Computed values

[r²SCAN] Si substituting for Al at the Σ3 (112)[1-10] symmetric tilt grain boundary in L12 Al3Sc, 1.22 solute atoms per nm²: shortest Si-Sc distance = 2.68 Å, shortest Si-Al distance = 2.70 Å, Bader charge of the Si solute = -2.04 e, expansion normal to the boundary, relative to the clean one = -0.03 Å